Computed values

FrAc2SbTe2 (P-3m1, No. 164) was studied in r2SCAN+D4, where its formation energy equals -1.6 eV per atom.

Tl3ScIn2Se6 (thallium scandium indium selenide) (I4/mcm, No. 140) was studied in r2SCAN+rVV10, where its formation energy equals -0.9 eV per atom.

Within r2SCAN, Ta3RhGe2C (Fd-3m) is found to have a formation energy of -0.6 eV per atom.

Ir2Au2Be3 intermetallic (I4/mmm, No. 139) was studied in r2SCAN, where its formation energy equals -0.4 eV per atom.

Within r2SCAN+rVV10, Sc4GeTe4 (C2/m) is found to have a formation energy of -1.3 eV per atom.

Within r2SCAN, CaSn2P2 (calcium tin phosphide) (R-3m, No. 166) is found to have a formation energy of -0.6 eV per atom.

Within r2SCAN, Ni8Sn4AsTe7 (P63mc, No. 186) is found to have a formation energy of -0.2 eV per atom.

TiNbMo intermetallic (I4mm, No. 107) was studied in r2SCAN, where its formation energy equals -0.1 eV per atom.

Within r2SCAN, Pt2Ti4N3 (platinum titanium nitride) (P-3m1, No. 164) is found to have a formation energy of -1.5 eV per atom.

Within r2SCAN, ordered Mg0.5Zn0.5HfN2 (R3m, No. 160) is found to have a formation energy of -1.4 eV per atom.

Within r2SCAN, Rb2Ge2O3 (I213, No. 199) is found to have a formation energy of -1.6 eV per atom.

TlAlO2 (Pna21) was studied in r2SCAN, where its formation energy equals -2.3 eV per atom.

Ti2PdBi (I4/mmm) was studied in r2SCAN, where its formation energy equals -0.2 eV per atom.

Within r2SCAN, KTa2MoSi6N12 (P-62m) is found to have a formation energy of -1.2 eV per atom.

Within r2SCAN, Na15LiRh8F48 (P3) is found to have a formation energy of -2.4 eV per atom.

Ba4Ge2O (P21/m, No. 11) was studied in r2SCAN+rVV10, where its formation energy equals -1.2 eV per atom.

TiS3 (titanium trisulphide) (P21/m, No. 11) was studied in r2SCAN+rVV10, where its formation energy equals -1.2 eV per atom.

Mg31Zn8RuO40 (P4/mmm) was studied in r2SCAN, where its formation energy equals -2.6 eV per atom.

Within HSEsol, TlAg3Mg8Ga4Se16 (Imm2) is found to have a formation energy of -1.0 eV per atom.

Within r2SCAN+rVV10, BiO2 (P4/m) is found to have a formation energy of -1.0 eV per atom.

Within PBE0, Mg20PdZr9O40 (C2/m) is found to have a formation energy of -2.9 eV per atom.

Within r2SCAN, K3Fe2Co10As36 (potassium iron cobalt arsenide) (P1, No. 1) is found to have a formation energy of -0.3 eV per atom.

CrRu11AlGe11 (chromium ruthenium aluminum germanide) (P3, No. 143) was studied in r2SCAN, where its formation energy equals -0.3 eV per atom.

Within r2SCAN+rVV10, NbInB (niobium indium boride) (Cmcm, No. 63) is found to have a formation energy of -0.4 eV per atom.

FeRuGe3 (P-4c2) was studied in r2SCAN, where its formation energy equals -0.1 eV per atom.

Na3Bi2O6 (C2) was studied in r2SCAN, where its formation energy equals -1.4 eV per atom.

Within r2SCAN, Zr3Pd5In intermetallic (P4/nmm, No. 129) is found to have a formation energy of -0.7 eV per atom.

Cu3VTe2S2 (Cmm2) was studied in r2SCAN+rVV10, where its formation energy equals -0.5 eV per atom.

Within r2SCAN, pyrochlore yttrium digermanate is found to have a formation energy of -2.9 eV per atom.

Ba4CuAsS3 (P63/mmc, No. 194) was studied in r2SCAN, where its formation energy equals -1.9 eV per atom.

ordered BaGe2.5Si1.5O9 (P-6, No. 174) was studied in r2SCAN, where its formation energy equals -2.5 eV per atom.

RhVO4 (rhodium orthovanadate) (P21, No. 4) was studied in r2SCAN+U, where its formation energy equals -1.8 eV per atom.